DFT results

- Fe2Ni8Cu (C2/m): r²SCAN E_f 0.0 eV/atom
- LaPdTl (P-62m, no. 189): r²SCAN E_f -0.8 eV/atom
- EuF6NaRb2 (I4/m, no. 87): r²SCAN E_f -3.4 eV/atom
- AlCuRh2 (Fm-3m, no. 225): r²SCAN E_f -0.6 eV/atom
- B7IrSc3 (Cmcm, no. 63): r²SCAN E_f -0.8 eV/atom
- Ga2InTi9 (P4/mmm, no. 123): r²SCAN E_f -0.3 eV/atom
- GdH3O12S3 (P6_3, no. 173): r²SCAN E_f -1.7 eV/atom
- As4Ba2In2Sr (C2/m, no. 12): r2SCAN+rVV10 E_f -1.1 eV/atom
- Cl6H2Se (C2/c, no. 15): r2SCAN+rVV10 E_f -0.5 eV/atom
- La6RhSb2 (P-62m): r2SCAN+rVV10 E_f -0.9 eV/atom
- C32H16GeI4N8 (P-1): r2SCAN+rVV10 E_f 0.0 eV/atom
- GaO6Sr2U (P2_1/c, no. 14): r2SCAN+U E_f -3.1 eV/atom
- Bi7O24ScTi6 (P1, no. 1): r²SCAN E_f -2.4 eV/atom
- Ca2O6PtY (P2_1/c, no. 14): r²SCAN E_f -2.5 eV/atom
- Au2BaSbSe4 (I222, no. 23): r2SCAN+rVV10 E_f -0.6 eV/atom
- Ba4PbSe5 (I4): r2SCAN+rVV10 E_f -2.0 eV/atom
- KLiTlI3 (P21/m): r2SCAN+rVV10 E_f -1.2 eV/atom
- Ge3Pu (Pm-3m, no. 221): r²SCAN E_f -0.4 eV/atom
- BaGe2PdRh (I-4m2, no. 119): r²SCAN E_f -0.7 eV/atom
- CuO3P (Pbcm, no. 57): r2SCAN+rVV10 E_f -1.7 eV/atom
- As2FeK3 (Ibam, no. 72): r2SCAN+rVV10 E_f -0.4 eV/atom
- NbPd14Zr (P4/mmm, no. 123): r²SCAN E_f -0.4 eV/atom
- Fr2SnAt2Cl2 (I4/mmm): r2SCAN+rVV10 E_f -1.5 eV/atom
- Ca2ZrVO6 (C2/m): r2SCAN+U E_f -3.3 eV/atom
- iron distannide (Fm-3m, no. 225): r²SCAN E_f 0.2 eV/atom
- C12H16Br2O2 (P-1, no. 2): r2SCAN+rVV10 E_f -0.2 eV/atom
- CuGa2Pt (P-1, no. 2): r²SCAN E_f -0.4 eV/atom
- CrO12Rb2Te3 (R-3m, no. 166): r²SCAN E_f -1.5 eV/atom
- Br2Cs2F4Ti (I4/mmm, no. 139): r2SCAN+rVV10 E_f -3.0 eV/atom
- Fe3MoO12Sr4 (Im-3m, no. 229): r2SCAN+U E_f -2.4 eV/atom
- Co2IrSb6 (P-31m, no. 162): r²SCAN E_f -0.1 eV/atom
- P3SSc4 (Cmmm, no. 65): r²SCAN E_f -1.9 eV/atom